Computed values

rMS-RPBEl run on Y3PSe2 (space group P-3m1, trigonal), (10-10) surface, film 13.8 angstroms in thickness (remark: doubtful: it includes the strain energy of another functional's geometry) finished: surface formation energy = 1.0 J/m^2
r2SCAN run on Ca4Sr8Ba (space group I4/m, tetragonal), (100) surface, film 14.8 angstroms in thickness finished: average distance from each atom to its closest neighbor = 4.069 Å, vertical distance between the film's topmost and bottommost nuclei = 14.34 Å, shortest nearest-neighbor distance = 3.958 Å
r2SCAN+D3(BJ)-ATM run on TiRhZn (space group P-3m1), Nb substituting for Ti, 1 in 12 finished: substitutional energy = 1.0 eV
HSE06+D3(BJ) run on CuNi2Te6 (space group C2/m, monoclinic) finished: mean density of states in a window of roughly ±0.4 eV centred on EF = 0.427 states/eV per atom
HISS run on Ga2ZrSc2, (101) thin film, thickness t ≈ 12 Å (ordered-cell indices), Sn substitution at the outermost Ga sites finished: work function Φ = 3.5 eV
rev-vdW-DF2 run on SnGeS2Se2 (space group P21/m), sheet, 4 layers (remark: doubtful) finished: me* = 0.29 mₑ
MS1 run on potassium tritelluride (space group Pnma, orthorhombic), Bi-for-Te substitution (6-fold site), 1/24 substitution (remark: doubtful: it includes the strain energy of another functional's geometry) finished: substitutional energy = 0.6 eV
SevenNet-l3i5 (machine-learned potential) run on FeMnSi2 (space group P21, monoclinic), neutral Mn-site vacancy, 32-atom supercell, referenced to the pure elements finished: formation enthalpy = 1.1 eV
r2SCAN run on AlCuRhHf (space group F-43m, cubic), Sc-for-Hf substitution, 1/8 substitution finished: substitutional energy = -0.2 eV
HSE06 run on W2N3 (space group P63/mmc), P substituting for N (3-fold site), 1 in 24 finished: mean density of states in a window of roughly ±0.4 eV centred on EF = 0.239 states/eV per atom
r2SCAN run on PdCoSi (space group P4/nmm, tetragonal), Al-for-Si substitution, 1/8 substitution finished: substitutional energy = 0.4 eV
SevenNet-0 (machine-learned potential) run on ZnCu5Mg4 (space group P4/mmm, tetragonal) finished: V/N = 15 A^3/atom